Simulation summary

DFT-PBEsol gives Ti3Si5C8 (P3m1) an electron effective mass m* of 0.70 m0.

mTASK gives Rb2TeSeS4 (P1) (uniaxial strain ε = +2.4% along [001]) (remark: doubtful) an electron effective mass m* of 0.93 m0.

DFT-HSE06 gives K3TaSeTe3 (R3m) (+1% uniaxial strain along [0001]) an electron effective mass m* of 0.96 m0.

DFT-PBEsol gives Cs2MnBr4 (I4/mmm) (remark: not the ground state; doubtful) an electron effective mass m* of 1.14 m0.

DFT-HSE06 predicts that KRuF6 (R-3) (remark: doubtful) has an electron effective mass m* of 5.89 m0.

DFT-r2SCAN gives chalcopyrite AgGaTe2 (+1% biaxial strain parallel to (001)) an electron effective mass m* of 0.08 m0.

r2SCAN+D3(BJ) predicts that HfS3 (P21/m) (+3% uniaxial strain along [100], other dimensions held) has an electron effective mass m* of 0.64 m0.

DFT-HSE06 gives RbScTe2 (R-3m) an electron effective mass m* of 0.57 m0.

MS2 predicts that PbZn4Se5 (I-4m2) has an electron effective mass m* of 0.48 m0.

DFT-r2SCAN gives MoWO6 (P4mm) (remark: doubtful) an electron effective mass m* of 0.26 m0.

HSE06+D3(BJ) predicts that C6Br6 (P21/c) has an electron effective mass m* of 0.66 m0.

rSCAN gives Rb3VSeTe3 (R3m) an electron effective mass m* of 1.22 m0.

DFT-r2SCAN predicts that GaAl4As5 (I-4m2) (under uniaxial strain of +2% in the [110] direction, other dimensions fixed) (remark: doubtful) has an electron effective mass m* of 0.21 m0.

rev-vdW-DF2 gives Mo3WTe8 (Imm2) (under uniaxial strain of -2.4% in the [100] direction, other dimensions fixed) (remark: doubtful) an electron effective mass m* of 0.45 m0.

rev-vdW-DF2 gives Ge2O3H2 (R-3) an electron effective mass m* of 1.05 m0.

GLLB-SC predicts that Ba2YNbO6 (Fm-3m) (under uniaxial strain of +1% in the [111] direction, other dimensions fixed) (remark: doubtful) has an electron effective mass m* of 0.85 m0.

DFT (LDA) predicts that K2BaTa2O7 (I4/mmm) has an electron effective mass m* of 0.42 m0.

LAK gives Ga4Al3P2As5 (Imm2) an electron effective mass m* of 0.29 m0.

DFT-HSE06 gives Rb2CaSe2O8 (R-3m) an electron effective mass m* of 0.48 m0.

rVV10 predicts that CH4 (I-43m) (under an applied pressure of 1 GPa) has an electron effective mass m* of 0.64 m0.

MGGAC gives AuCN (P6mm) an electron effective mass m* of 0.28 m0.

HSE03 predicts that C10H8I2N2Pt (C2/c) (under an applied pressure of 4 GPa) (remark: doubtful) has an electron effective mass m* of 2.41 m0.

HSE06+D3 predicts that Bi2Te3 (P-3m1) (+1% biaxial strain in the (0001) plane) has an electron effective mass m* of 0.13 m0. When unstrained Bi2Te3 (tetradymite, R-3m) is measured, the electron mass is 0.58 m_e (density-of-states).

SCAN predicts that Ga2AlB3N6 (P-62m) (remark: doubtful: the result may owe much to the strain of another method's geometry) has an electron effective mass m* of 0.85 m0.